crystal; system; method; remark; result
Cu at the Σ9 symmetric tilt GB in bcc Mo with boundary plane (114) and tilt axis [1-10]; substituted for Mo, areal solute concentration 4.75 atoms/nm²; r²SCAN + Landauer transport; "this method missed its lab check on pure metals' clean boundaries; may not be converged"; "ΔRA relative to the clean boundary 0.138 fΩ m²; AR 1.03 fΩ m²; mean electron reflectivity 55.9 %; area-normalized Landauer conductance 0.5428 ×10¹⁵ S/m²"
O interstitial at the asymmetric 64° (8 -9 1 12)/(3 2 -5 -18) grain boundary in hcp Ru; number 1 of 159 candidate sites, most stable first, ranked by a machine-learned force field, solute areal density 0.8 nm⁻²; r²SCAN + Landauer transport; this method missed its lab check on pure metals' clean boundaries; "ΔRA relative to the clean boundary 0.009 fΩ m²; AR 0.701 fΩ m²; 1 − T̄ for electrons incident from the (8 -9 1 12) grain (T̄ = mean transmission probability) 53.8 %; 1 − T̄ for electrons incident from the (3 2 -5 -18) grain (T̄ = mean transmission probability) 55.7 %; area-normalized Landauer conductance 0.7811 ×10¹⁵ S/m²"